[HSE06] orthorhombic Mo₂VReTe₈ (space group Imm2), biaxial ε_∥ = -1%, (010) plane: calculated energy band gap = 1.04 eV
[rev-vdW-DF2] Sn2BiNbO6 (space group R3), +1.5% uniaxial strain along [11-20]: calculated energy band gap = 1.98 eV
[PBEsol] tetragonal Cs₂KSnOF₅ (space group I4mm), -0.8% [110] uniaxial strain: calculated energy band gap = 2.97 eV
[vdW-DF3-opt1] cubic Mo₃Cu (space group Pm3̄n), in the Mo₃Pt lattice: calculated energy band gap = 0.00 eV